DFT-HSE06 predicts that Cs4IrH6 [R-3c] has a calculated bandgap energy of 0.00 eV. GW (G₀W₀@r²SCAN) predicts that ZnTiO3 [R-3c] has a calculated bandgap energy of 4.15 eV. When ZnTiO3 (R-3) is measured, the band gap is 3.06 eV. DFT-HSE06 gives CsK2TcBr8 [P2/m] a calculated bandgap energy of 0.77 eV. DFT-HSE06 gives CrP2S6 [R3] a calculated bandgap energy of 0.00 eV.